Calculated properties

| formula | symmetry | method | result |
|---|---|---|---|
| CoNiPd₁₄ | No. 38 | r2SCAN | electrons per atom (filled shells, Co 3d) 7.5; band centre from the Fermi level (filled shells, Co 3d) -2.90 eV; electrons per atom (filled shells, Ni 3d) 8.6; band centre from the Fermi level (filled shells, Ni 3d) -2.37 eV; electrons per atom (filled shells, Pd 4d) 9.3; band centre from the Fermi level (filled shells, Pd 4d) -2.66 eV |
| La₈IrZn₂ | No. 12 | r2SCAN | interband ε2 (0.5 eV) 75; interband ε2 (0.75 eV) 64; interband ε2 (1 eV) 51; interband ε2 (1.25 eV) 42; interband ε2 (1.5 eV) 36; interband ε2 (2 eV) 23 |
| TiMo₂CoP₄ | No. 164 | r2SCAN | electrons per atom (filled shells, P 3p) 3.5; band centre from the Fermi level (filled shells, P 3p) -4.55 eV |
| Rb4CoSi2O7 | P-1 | HSE06 | sizes of the largest moments within atomic spheres (Co) 2.56 μB |
| Nb₂Fe₂BiSb | No. 6 | r2SCAN | nearest neighbours (Nb–Fe) 2.50 Å; nearest neighbours (Fe–Sb) 2.55 Å; nearest neighbours (Fe–Bi) 2.59 Å |
| V₃MoB₄ | No. 25 | r2SCAN | reflectance (450 nm) 46 %; reflectance (550 nm) 52 %; reflectance (633 nm) 57 %; reflectance (650 nm) 58 % |
| FeNpO₄ | No. 14 | HSE06 | calculated least direct gap 1.34 eV |
| LaNi₂Ge | No. 166 | r2SCAN | elastic constant (C11) 183 GPa; elastic constant (C12) 68.1 GPa; elastic constant (C13) 69.1 GPa; elastic constant (C33) 144 GPa; elastic constant (C44) 11.9 GPa; elastic constant (C14) -11.3 GPa |
| Y₂Ni₃Zn | No. 194 | r2SCAN | shear modulus 47.0 GPa; Young's modulus 124 GPa; Poisson ratio 0.32; density 7.30 g/cm³; hydrostatic bulk modulus 111 GPa; universal anisotropy index 0.48 |
| Ca₂PdSi | No. 11 | r2SCAN | width of hyperbolic range 0.08 eV; mean interband ε2 from 800 to 2500 nm 20 |
| CoZn | P4/mmm | r2SCAN | states at the Fermi level 0.59 per eV per atom |
| Mn₂WSi | No. 123 | r2SCAN | states at the Fermi level 0.24 per eV per atom |
| Sc₉HfAl₂ | No. 123 | r2SCAN | resistivity times mean free path along worst axis 69.5 ×10⁻¹⁶ Ω m² |
| ZnSnF₄ | No. 2 | r2SCAN | electrons per atom (filled shells, Zn 3d) 10; band centre from the valence band top (filled shells, Zn 3d) -4.33 eV; electrons per atom (filled shells, Sn 5s) 1.7; band centre from the valence band top (filled shells, Sn 5s) -3.42 eV; electrons per atom (filled shells, Sn 5p) 0.8; band centre from the valence band top (filled shells, Sn 5p) -3.92 eV |
| La₂Rh₂Al | No. 71 | r2SCAN | interband ε2 (3 eV) 18; interband ε2 (5 eV) 6.7 |
| HfIrZnAl | No. 216 | r2SCAN with spin–orbit coupling | valence spin splitting 11 meV; valence spin splitting coefficient α 0.22 eV Å; conduction spin splitting 6 meV; conduction spin splitting coefficient α 0.15 eV Å |
| CaPt₂Cu₃ | No. 191 | r2SCAN | states at the Fermi level per eV per atom of its element (Ca 3d) 0.20; states at the Fermi level per eV per atom of its element (Pt 5d) 0.27; states at the Fermi level per eV per atom of its element (Cu 3d) 0.12 |
| CoRhAl₂ | No. 123 | r2SCAN | absorption of a small sphere in water (400 to 700 nm) 18 μm²/μm³; absorption of a small sphere in water (700 to 1350 nm) 6.6 μm²/μm³ |
| ScHf₃N | No. 31 | r2SCAN | bulk modulus 120 GPa |
| LiPbPaS₄ | No. 74 | r2SCAN+rVV10 | electron mass (along b) 3.2 m_e; electron mass (along a) 10 m_e |
| SrCu₂AlSe₄ | No. 121 | r2SCAN | colour CIELAB (L*) 51; colour CIELAB (a*) 7; colour CIELAB (b*) -9; colour CIELAB (C*) 12 |
| Ag₄Te₃S₈ | No. 166 | r2SCAN | volume 23.3 Å³/atom |
| NbMn₂Ni₉ | No. 123 | r2SCAN | states at the Fermi level per eV per atom of its element (Nb 4d) 0.53; states at the Fermi level per eV per atom of its element (Mn 3d) 0.18; states at the Fermi level per eV per atom of its element (Ni 3d) 0.50 |
| Ti3PdAl2C | Fd-3m | r2SCAN | field gradient Vzz (Ti) -5.50 ×10²¹ V/m²; field gradient's asymmetry (Ti) 0.25; quadrupole coupling size (Ti) 32.9 MHz; highest NQR line (Ti) 7.00 MHz; field gradient Vzz (Pd) 2.85 ×10²¹ V/m²; field gradient's asymmetry (Pd) 0.00 |